Formula; Symmetry; System; Method; Unit cell dimension a [Å]; Unit cell dimension c [Å]; Average nearest-neighbor distance at the 12-coordinate dopant site [Å]; Change in cell volume per atom [%]
Pd5GaP; P4/mmm; Al on the Ga site, 1 in 4; r2SCAN meta-GGA; 3.898; 6.786; 2.760; -0.158